At the r2SCAN level, Ba3Ca3As4P2 (R32) shows an average volume per atom of 30.8 Å³/atom.